First-principles data

Within r2SCAN on r2SCAN+rVV10 geometries, a Hf atom (in HfI3; bonded to 3 I, and to 2 O of the surface) of the adsorbed product of the step O-H* + HfI4 → O-HfI3* + HI on α-cristobalite SiO2(101) with 4.9 single silanols per nm² (coverage 0.61 per nm²) (remark: the product may have lower forms) is found to have a Bader charge of Hf (ground state) of 2.24 e, a Bader charge of Hf (with the core hole, counting its charge) of 2.10 e and an adsorbate's gain of Bader electrons with the core hole (which overstates the charge transfer) of 0.26. one Cu atom on suspended single-layer 1H-WSe2 containing one W vacancy (as-landed position, atom supplied from below) was studied in r2SCAN+rVV10 (remark: this method missed its lab check), where its height above the sheet's mid-plane equals -0.24 Å. Within PBEsol + Landauer transport, the hcp Ru(0001) / 3.5 Cl atoms per nm² / hcp Ru(0001) junction (listed from the bottom up, close-packed rows parallel) (remark: the same calculation in r2SCAN missed its lab check on sharp joins of pure metals; an idealized interface; a lower structure may exist) is found to have a specific resistance of 0.400 fΩ m², a mean electron reflection probability of 40.3 % and a Landauer conductance per area of 1.009 ×10¹⁵ S/m². Within HSE06, B_i in monoclinic HfO2 (net spin moment: 0 μB for charge +3, 1 μB for charge +2, metastable defect configuration for charge +2) (remark: one charge is never the lowest (negative U); from an extrapolated curve; such values missed their lab check) is found to have a relaxation energy (charge +2, from the geometry of charge +3) of 0.91 eV and a Huang Rhys factor (charge +2, from the geometry of charge +3) of 28. Within RPBE//rev-vdW-DF2, SiHN(CH3)2(a) → N(CH3)2(a) + SiH(a) at the Si-terminated CoSi2(111) surface is found to have an activation barrier from the adsorbed reactant of 0.24 eV. the gas-phase reaction Ru(dmap)3 + H2O → Ru(OH)(dmap)2 + Hdmap (dmap: 1-dimethylamino-2-propoxo) was studied in transition-state theory on ωB97M-V//PBE0-D3(BJ) (remark: not checked against measurements; the saddle lies below the separated products; the reactants first form a complex; the barrier from the reactants' complex may be much higher), where its log10 of the rate per molecule in s⁻¹ under 100 Pa of the co-reactant (200 °C) equals 3.9, its log10 of the rate per molecule in s⁻¹ under 100 Pa of the co-reactant (300 °C) equals 3.6 and its log10 of the rate per molecule in s⁻¹ under 100 Pa of the co-reactant (400 °C) equals 3.4. Ir(211) with adsorbed CH2CHC was studied in optB88-vdW//rev-vdW-DF2 (remark: the same calculation in rev-vdW-DF2 missed its lab check), where its formation energy (against CH4(g) and H2(g)) equals 2.10 eV. A nearest-neighbor O_C–H_i pair in 4H-CSi (4H polytype, charge 0, spin 1/2, on the quasi-cubic site of C, about C1 symmetry, nucleus: Si with 1 H at 1.74 Å and 3 C at 1.86 to 1.89 Å, with the most spin) was studied in PBEsol on HSE06 geometries (remark: this charge is never the stable one), where its net spin on the atom (in its Voronoi cell) equals 0.232 electrons. Within r2SCAN+rVV10, the band of the Si-H stretch of SiH bonded to three Si (one mode per cell) at the reacting site after the step GeH4(g) → GeH3* + H* (at the two atoms of one dimer (bare Si and bare Si)) on (2×1) reconstruction of clean Si(001) (computational cell 2.4 nm² in area) (remark: the product may have lower forms) is found to have a harmonic wavenumber of 2161 cm-1, an anharmonic wavenumber (Morse estimate) of 2080 cm-1 and a harmonic wavenumber with D in place of H of 1554 cm-1. The reaction MoO2Cl2 → MoO2Cl* + Cl* at a full inhibitor layer of bis(dimethylamino)dimethylsilane (bound by SiMe2(NMe2)2 → SiC6H17N2* + ½ H2; 2.0 per nm²) on clean Mo(110) (1.54 nm² of surface per supercell) was studied in rev-vdW-DF2//r2SCAN+rVV10 (remark: not checked against measurements; the inhibitors move aside, over an unknown barrier; the top may be a constrained point on the way into the layer), where its transition-state energy (relative to the separated reactants) equals -0.93 eV. Within scalar-relativistic r2SCAN, a pair of neutral Ar and Ga atoms in vacuum (lowest-energy electronic solution found) is found to have a highest occupied orbital energy (3 Å apart) of -3.08 eV and a highest occupied orbital energy (3.25 Å apart) of -3.12 eV. Within scalar-relativistic MP2, a pair of neutral Zr and Os atoms in vacuum (lowest state found, referenced to the free atoms) (remark: not checked against measurements; lacks spin-orbit coupling, which matters here; less sure, as one determinant describes the pair poorly) is found to have an interaction energy (1.3 Å apart) of 43.24 eV and an interaction energy (1.4 Å apart) of 22.14 eV. A Ga atom (neighbours O at 1.83, 1.92, 1.92 and 2.12 Å; nearest metal In at 2.94 Å; 1.5 Å from the defect) at an O vacancy (charge +1; the missing O was bonded to 2 Ga and 1 Zn; nearest metals Ga at 1.5 Å, Ga at 1.6 Å, Zn at 3.0 Å, Zn at 3.1 Å and Zn at 3.5 Å) in amorphous indium gallium zinc oxide with an atomic ratio of In:Ga:Zn = 1:3:6 was studied in r²SCAN (remark: a learned potential made the glass; this form is never the stable one in HSE06), where its net s spin on the atom (in its PAW sphere) equals 0.033 electrons, its net p spin on the atom (in its PAW sphere) equals 0.033 electrons and its net d spin on the atom (in its PAW sphere) equals 0.011 electrons. Al(C2H5)2F* dissociation into Al(C2H5)F* and C2H5* on the Al/Co-terminated CoAl(110) surface was studied in optB88-vdW//rev-vdW-DF2 (remark: this method puts whole depositions too far uphill), where its reaction energy (each species adsorbed separately) equals -0.30 eV. gaseous MoCpH(CO)3 (name: tricarbonyl(cyclopentadienyl)hydridomolybdenum) was studied in ωB97M-V//ωB97X-D3(BJ), where its Mo 4d share of the orbital emptied by vertical ionization equals 64 %, its O 2p share of the orbital emptied by vertical ionization equals 18 %, its C 2p share of the orbital emptied by vertical ionization equals 14 % and its root-mean-square radius of the orbital emptied by vertical ionization equals 1.8 Å. A nearest-neighbor Vac_S–Vac_W pair in tungstenite (S2W) [P63/mmc, #194] (2H polytype, at the measured lattice, charge 0, atom: S with 3 W at 2.35 to 2.43 Å, 3.1 Å from the defect) was studied in r2SCAN ΔSCF (remark: such values missed their lab check, which had only other elements), where its core-level S 2p binding-energy shift (relative to the perfect crystal) equals 0.24 eV, its initial-state part of the S 2p shift (relative to the perfect crystal) equals 0.29 eV and its final-state (screening) part of the S 2p shift (relative to the perfect crystal) equals -0.05 eV. gas-phase silyl group transfer between HfCl4 and SiH4 producing Hf(SiH3)Cl3 and HCl was studied in ωB97M-V//ωB97X-D3(BJ), where its Eckart tunneling factor at the highest transition state (100 °C) equals 1.1, its Eckart tunneling factor at the highest transition state (200 °C) equals 1.1, its Eckart tunneling factor at the highest transition state (300 °C) equals 1 and its Eckart tunneling factor at the highest transition state (400 °C) equals 1. Within r²SCAN, an O atom (bonded to 2 In, 1 Ga and 1 Zn; 3.68 Å from the defect) at interstitial H (charge +1; as a hydroxyl; nearest metals Zn at 2.3 Å, Ga at 2.5 Å, In at 2.6 Å, Zn at 2.8 Å and In at 2.9 Å) in InGaZnO4 (amorphous, low density, 5.53 g/cm³) (remark: such values missed their lab check; a learned potential made the glass) is found to have a quadrupole coupling C_Q of ¹⁷O of -3.28 MHz and a field-gradient asymmetry η of 0.47. Within RPBE//r2SCAN+rVV10, the reaction Cl* + H* → HCl(g) (recombinative desorption) at the two atoms of one dimer (Si-Cl and Si-H) on otherwise uncovered Si(001)-2×1 surface, one P atom buried just below the reacting site (slab model with a 2.36 nm² lateral cell) (remark: r2SCAN+rVV10 missed its lab check on barriers; no saddle was found) is found to have an activation barrier of 2.31 eV. one N atom replacing one Si atom 2.5 Å under the Si-terminated (112) face of WSi2 in its tetragonal form (relaxed N position: off-site) was studied in RPBE on rescaled rev-vdW-DF2 geometries (remark: the same calculation in rev-vdW-DF2 missed its lab check on pure metals; metastable, as a structure with a displaced host atom lies lower), where its substitution energy (N taken from gaseous NH3 minus 3/2 H2, Si returned to solid Si) equals 3.29 eV and its segregation energy (from the like site 4.4 Å deep, negative if this site is favored) equals -1.11 eV. A C atom (in C4H10AlO; bonded to 3 H and C; one of 2 alike) of reacted AlMe2(OiPr) (split into C4H10AlFO (with F from the slab, on F) and CH3 (on Si)) on β-Si3N4(0001) with 6.0 F and 6.0 NH per nm² (adsorbed at a surface density of 0.67 × 10¹⁴ per cm²) was studied in r2SCAN on r2SCAN+rVV10 geometries (remark: other products may be lower), where its Bader charge of C (ground state) equals 0.03 e, its Bader charge of C (with the core hole, counting its charge) equals -1.08 e, its adsorbate's gain of Bader electrons with the core hole (which overstates the charge transfer) equals 0.05 and its range of the initial-state C 1s shifts over the like atoms (highest less lowest) equals 0.15 eV. Within RPBE on rescaled rev-vdW-DF2 geometries, C occupying a single Si vacancy 3.1 Å below the δ-Ni2Si(100) surface with Ni termination (lattice constants ordered b < a < c) (remark: the same calculation in rev-vdW-DF2 missed its lab check on pure metals) is found to have a segregation energy (from the like site 3.5 Å deep, negative if this site is favored) of 0.15 eV. An O atom (of a hydroxyl; neighbours In at 2.16 Å (which has 6 O), In at 2.17 Å (6 O), In at 2.38 Å (5 O); H at 1.003 Å; 1.0 Å from the defect) at interstitial H (charge +1; as a hydroxyl; nearest metals Zn at 2.4 Å, In at 2.7 Å, In at 2.9 Å, In at 2.9 Å and In at 2.9 Å) in amorphous indium gallium zinc oxide with an atomic ratio of In:Ga:Zn = 5:1:3 was studied in LAK ΔSCF on r2SCAN geometries (remark: a learned potential made the glass; includes a lasting rearrangement of the glass; without the cell's charged background, about 0.2 eV higher per unit of positive charge), where its core-level O 1s binding-energy shift (relative to its element's mean in the defect-free film) equals 0.81 eV. wurtzite AlN alloyed with Zn and Zr at 8.33% and 8.33% of the cation sites, respectively ((0001) film, +1% epitaxial strain, one Al40Zn4Zr4N48 SQS supercell) was studied in r2SCAN+rVV10 (remark: this method missed its lab check), where its optical permittivity perpendicular to c equals 4.72 and its optical permittivity along c equals 4.98.